DFT results

r2SCAN+rVV10 run on I4/m Zr5Te4(100) on Pa-3 MgSe2(110) (remark: this method failed a lab check: work of separation) finished: interface separation energy = 1.46 J/m2
r2SCAN+rVV10 run on monolayer α-In2Se3 (tetrahedral In down) on Zn(10-10) finished: ΔE_vac on adding the sheet = 1.265 eV